r2SCAN + spin-orbit coupling predicts that BaPd2P2 in P4/mmm (r2SCAN structure) has a ρλ along the a axis at constant λ of 18.5 ×10⁻¹⁶ Ω m², a c-axis ρ₀λ figure of merit in the constant-mean-free-path approximation of 37.5 ×10⁻¹⁶ Ω m² and a ρ·λ (constant-MFP model, with ρ taken as 3/Tr σ) of 22.2 ×10⁻¹⁶ Ω m². LAK gives Pt2Ga in Pmma (r2SCAN structure, axes b < c < a) a ρλ along the a axis at constant λ of 58.0 ×10⁻¹⁶ Ω m², a (ρ₀λ)_b, constant mean free path of 40.0 ×10⁻¹⁶ Ω m², a c-axis ρ₀λ figure of merit in the constant-mean-free-path approximation of 78.0 ×10⁻¹⁶ Ω m² and a ρ·λ (constant-MFP model, with ρ taken as 3/Tr σ) of 54.5 ×10⁻¹⁶ Ω m². DFT (r2SCAN) predicts that L12 Mg3In in Pm-3m (remark: not checked against measurements) has a ρ₀λ product (constant mean free path approximation) of 9.65 ×10⁻¹⁶ Ω m². LAK predicts that CdMo6S8 in R-3 (r2SCAN structure) has a ρλ along the a axis at constant λ of 33.3 ×10⁻¹⁶ Ω m², a c-axis ρ₀λ figure of merit in the constant-mean-free-path approximation of 27.9 ×10⁻¹⁶ Ω m² and a ρ·λ (constant-MFP model, with ρ taken as 3/Tr σ) of 31.3 ×10⁻¹⁶ Ω m². DFT (r2SCAN) predicts that CaCu in P2_1/m (r2SCAN structure, axes b < a < c) has a ρ·λ (constant-MFP model, with ρ taken as 3/Tr σ) of 18.7 ×10⁻¹⁶ Ω m². LAK predicts that Mg3Pt in P63/mmc (r2SCAN structure) has a ρλ along the a axis at constant λ of 11.3 ×10⁻¹⁶ Ω m², a c-axis ρ₀λ figure of merit in the constant-mean-free-path approximation of 10.5 ×10⁻¹⁶ Ω m² and a ρ·λ (constant-MFP model, with ρ taken as 3/Tr σ) of 11.0 ×10⁻¹⁶ Ω m². r2SCAN + spin-orbit coupling gives CrB-type HfAl (r2SCAN structure, axes a < c < b) a ρλ along the a axis at constant λ of 7.08 ×10⁻¹⁶ Ω m², a (ρ₀λ)_b, constant mean free path of 21.6 ×10⁻¹⁶ Ω m², a c-axis ρ₀λ figure of merit in the constant-mean-free-path approximation of 20.7 ×10⁻¹⁶ Ω m² and a ρ·λ (constant-MFP model, with ρ taken as 3/Tr σ) of 12.7 ×10⁻¹⁶ Ω m². DFT (PBEsol) predicts that LuPt in Pnma (r2SCAN structure, axes b < c < a) has a ρλ along the a axis at constant λ of 14.6 ×10⁻¹⁶ Ω m², a (ρ₀λ)_b, constant mean free path of 11.8 ×10⁻¹⁶ Ω m², a c-axis ρ₀λ figure of merit in the constant-mean-free-path approximation of 22.1 ×10⁻¹⁶ Ω m² and a ρ·λ (constant-MFP model, with ρ taken as 3/Tr σ) of 15.1 ×10⁻¹⁶ Ω m². DFT (r2SCAN) gives BaPtSi3 in I4mm (r2SCAN structure) a ρλ along the a axis at constant λ of 14.7 ×10⁻¹⁶ Ω m², a c-axis ρ₀λ figure of merit in the constant-mean-free-path approximation of 22.9 ×10⁻¹⁶ Ω m² and a ρ·λ (constant-MFP model, with ρ taken as 3/Tr σ) of 16.7 ×10⁻¹⁶ Ω m². r2SCAN + spin-orbit coupling predicts that Ca2Pd2Ga in C2/c (r2SCAN structure, axes b < c < a) has a ρ·λ (constant-MFP model, with ρ taken as 3/Tr σ) of 35.7 ×10⁻¹⁶ Ω m². DFT (r2SCAN) predicts that FeSi-type RhSn (r2SCAN structure) has a ρ₀λ product (constant mean free path approximation) of 46.6 ×10⁻¹⁶ Ω m². DFT (r2SCAN) gives CaRh2Si2 in I4/mmm (r2SCAN structure) a ρλ along the a axis at constant λ of 18.9 ×10⁻¹⁶ Ω m², a c-axis ρ₀λ figure of merit in the constant-mean-free-path approximation of 13.2 ×10⁻¹⁶ Ω m² and a ρ·λ (constant-MFP model, with ρ taken as 3/Tr σ) of 16.5 ×10⁻¹⁶ Ω m². DFT (r2SCAN) predicts that TaIrSi in Pnma (r2SCAN structure, axes b < a < c) has a ρλ along the a axis at constant λ of 51.4 ×10⁻¹⁶ Ω m², a (ρ₀λ)_b, constant mean free path of 35.9 ×10⁻¹⁶ Ω m², a c-axis ρ₀λ figure of merit in the constant-mean-free-path approximation of 59.8 ×10⁻¹⁶ Ω m² and a ρ·λ (constant-MFP model, with ρ taken as 3/Tr σ) of 46.9 ×10⁻¹⁶ Ω m². hybrid DFT (HSE06) gives RhPb in P6/mmm (r2SCAN structure) a ρλ along the a axis at constant λ of 53.0 ×10⁻¹⁶ Ω m², a c-axis ρ₀λ figure of merit in the constant-mean-free-path approximation of 6.74 ×10⁻¹⁶ Ω m² and a ρ·λ (constant-MFP model, with ρ taken as 3/Tr σ) of 16.1 ×10⁻¹⁶ Ω m². hybrid DFT (HSE06) gives CaGa4 in I4/mmm (r2SCAN structure) a ρλ along the a axis at constant λ of 16.4 ×10⁻¹⁶ Ω m², a c-axis ρ₀λ figure of merit in the constant-mean-free-path approximation of 53.3 ×10⁻¹⁶ Ω m² and a ρ·λ (constant-MFP model, with ρ taken as 3/Tr σ) of 21.3 ×10⁻¹⁶ Ω m². DFT (PBEsol) gives Li2Pd in P6/mmm (r2SCAN structure) (remark: the lattice has imaginary phonons at 295 K in one or more functionals) a ρλ along the a axis at constant λ of 20.6 ×10⁻¹⁶ Ω m², a c-axis ρ₀λ figure of merit in the constant-mean-free-path approximation of 7.29 ×10⁻¹⁶ Ω m² and a ρ·λ (constant-MFP model, with ρ taken as 3/Tr σ) of 12.8 ×10⁻¹⁶ Ω m².